With LDA, we obtain for SnInAlMgO6 (R3) (remark: doubtful: it includes the strain energy of another functional's geometry) a ΔH_mix relative to MgIn2SnO6 (R3) and MgAl2SnO6 (R3) of 13.62 meV per atom.